First-principles data

BaSn2O5 in Cmce
functional: HSE
calculated bandgap: 3.3 eV